When the (110) surface of Pb3Sn2SeTe4 [I4/mmm] (12.6 Å film) is calculated with DFT (r2SCAN), the valence band maximum below the vacuum level is 4.3 eV.
When the (110) surface of BaAs2Te2Se6 [P-1] (4.3 Å film) is calculated with HSEsol, the valence band maximum below the vacuum level is 5.1 eV.
When a (0 1 0)-oriented surface of CaP4 (calcium phosphide) [P21/c] (12.9 Å slab) is calculated with hybrid DFT (HSE06), the valence band maximum below the vacuum level is 4.8 eV.
When a (11-20)-oriented surface of KZnSb (potassium zinc antimonide) [P-6m2] (11.2 Å slab) is calculated with optB86b-vdW, the valence band maximum below the vacuum level is 3.8 eV.
When the (001) surface of YCrO3 [Pnma] (5.2 Å film) is calculated with DFT (PBEsol) (remark: not the ground state), the valence band maximum below the vacuum level is 4.0 eV.
We ran HISS on a (0 1 0)-oriented surface of BeZnS2 (beryllium zinc sulfide) [Cm] (5.4 Å slab) and found that its valence band maximum below the vacuum level is 7.3 eV.
When the (100) surface of InGa2P2Sb [Imm2] (8.1 Å film) is calculated with r²SCAN+SOC, the valence band maximum below the vacuum level is 4.9 eV.
We ran DFT (r2SCAN) on the (110) surface of CdSn4Te5 [I4] (20.9 Å film) and found that its valence band maximum below the vacuum level is 4.4 eV.